compound	case	functional	remark	¹⁷O quadrupole coupling constant (C_Q) [MHz]
amorphous InGaZnO4 quenched at 270 K/ps	O atom (bonded to 3 In and 1 Ga; 3.03 Å from the defect) at an O vacancy holding one H (charge -1; as H on metal; the missing O was bonded to 2 In and 1 Ga; nearest metals Zn at 1.7 Å, In at 2.0 Å, In at 2.5 Å, Zn at 3.0 Å and Ga at 3.5 Å)	HSE06 on r2SCAN geometries	such values missed their lab check; a learned potential made the glass; it may ionize in a larger cell; metals trap two of the electrons, and in HSE06 such forms are almost never as stable as charge +1	-2.50